## Ru<sub>2</sub>P<sub>2</sub>SeS (space group P2<sub>1</sub>, monoclinic)
r2SCAN results
energy per atom referenced to the P-1-ordered phase with 36% unlike pairs: 2.995 meV per atom